non-crystalline In-Zn oxide of metal composition In:Zn = 1:2, O atom (neighbours Zn at 1.99 Å (which has 3 O), Zn at 2.01 Å (4 O), In at 2.14 Å (5 O), In at 2.19 Å (6 O); 3.48 Å from the defect) at an O vacancy (charge +2; the missing O was bonded to 2 In and 1 Zn; nearest metals In at 2.1 Å, Zn at 2.2 Å, In at 2.3 Å, Zn at 2.6 Å and Zn at 3.2 Å), 1 eV broadening, energy scale calibrated to ZnO's measured peak / r²SCAN with half a core hole (remark: not checked against measurements; a learned potential made the glass) / absolute height of the 1st of 3 peaks in the oxygen K-edge absorption spectrum 1.03 Mb / cross section at the 2nd of 3 maxima in the O K-edge NEXAFS 0.86 Mb / O K-edge XANES intensity at the top of peak 3 of 3 (as a cross section) 0.74 Mb
reaction chd* → cyclo[CH2CHCHCHCHCH]* + H* on Ru(0001) precovered with 1.3 cod per nm², 1.59 nm² cell, chd: 1,3-cyclohexadiene, cod: 1,5-cyclooctadiene / harmonic transition-state theory on r²SCAN+rVV10//rev-vdW-DF2 (remark: the same calculation in rev-vdW-DF2 missed its lab check on clean surfaces' barriers; an adsorbed state may be short-lived; may be too fast, as any rise to the separated fragments isn't counted) / log₁₀ of the forward rate constant kf (s⁻¹) at 200 °C 13.0 / log₁₀ of the forward rate constant kf (s⁻¹) at 300 °C 13.1 / log₁₀ of the forward rate constant kf (s⁻¹) at 400 °C 13.1
hydroxylated anatase TiO2(001), with 4.7 terminal OH per nm², C atom (in C6H18N3O3Ti; bonded to 2 H, N and O) of the adsorbed product of the step O-Ti(NMe2)3* + O3 → O-Ti(NMe2)2(NMeCH2-OOOH)* (earlier: Ti(NMe2)4 binds at O-H and loses NMe2 as HNMe2), coverage 0.78 per nm² / HSE06 ΔSCF on r²SCAN+rVV10 geometries (remark: its lab check passed, but had no case like this; the real surface's full reconstruction is left out; the product may have lower forms) / C 1s core-level binding energy (CLBE, from the surface's pre-adsorption vacuum level, aligned to one measured peak) 292.26 eV
single Sc atom on freestanding 1H-phase MoTe₂ monolayer with two Te vacancies on opposite faces at nearest sites / RPBE on r²SCAN+rVV10 geometries (remark: not checked against measurements; leaving the opening costs more; at its deepest site the atom has taken the place of one Mo, which it pushed off) / energy barrier for passing through the monolayer from its lowest-energy site 0.89 eV
non-crystalline Ga-Zn oxide of metal composition Ga:Zn = 1:5, O atom (neighbours Zn at 1.88 Å (which has 4 O), Zn at 1.90 Å (4 O), Ga at 1.98 Å (5 O)), defect-free, quenched sample 6, 1 eV broadening, energy scale calibrated to ZnO's measured peak / LAK with a full core hole on r²SCAN geometries (remark: such values missed their lab check; a learned potential made the glass) / oxygen K-edge XAS onset (0.25 Mb cross-section threshold) 531.55 eV / spectral centroid Ec of the oxygen K-edge absorption in the range 528 to 548 eV 538.57 eV / O K-edge XAS peak position (1st of 3 peaks) 533.7 eV / energy of the 2nd of 3 maxima in the oxygen K-edge X-ray absorption spectrum 537.4 eV / E_peak (O K-edge absorption, peak 3 of 3) 544.7 eV
a-In–Ga–Zn–O with cation ratio In:Ga:Zn = 1:3:6, Zn atom (bonded to 4 O; 3.24 Å from the defect) at an O vacancy (charge 0; the missing O was bonded to 3 In and 1 Zn; nearest metals In at 2.0 Å, Zn at 2.4 Å, In at 2.5 Å, In at 2.5 Å and In at 3.0 Å) / r²SCAN (remark: such values missed their lab check; a learned potential made the glass; it may ionize in a larger cell) / ⁶⁷Zn C_Q 20.3 MHz / η (EFG) 0.44
Pca2_1 Hf₀.₅Zr₀.₅O₂ (100) slab in vacuum (6 cation layers), polar axis c, Hf and Zr in alternate planes, 1×2 cell, bare, doped with 1 La for Hf and 1 F for O per 51 Å² cell, dopants in the outermost cation layer at the face with the lower vacuum level before doping / PBEsol on r²SCAN+rVV10 geometries (remark: not checked against measurements; the doped film is only metastable) / ΔE_sol for host + hexagonal La₂O₃ + HF → La-doped host + monoclinic HfO₂ + H₂O -2.323 eV per La / doping-induced change in the vacuum-level step (face with the higher undoped vacuum level minus face with the lower) 0.84 eV
SiH₃Cl* scission to SiH₃* + Cl* over Ni-terminated δ-phase Ni₂Si (100) (lattice axes b < a < c) carrying 2.9 preadsorbed PF₃ per nm², 1.05 nm² cell / harmonic transition-state theory on optB88-vdW//rev-vdW-DF2 (remark: the same calculation in rev-vdW-DF2 missed its lab check on clean surfaces' barriers; an adsorbed state may be short-lived; it may split as it lands; the barrier may be too high, as the path starts above the reactants' lowest state; the layer rearranges into a higher form than its reference, and a lower one may exist) / log₁₀ of the forward rate constant kf (s⁻¹) at 200 °C 5.6 / log₁₀ of the forward rate constant kf (s⁻¹) at 300 °C 6.9 / log₁₀ of the forward rate constant kf (s⁻¹) at 400 °C 7.7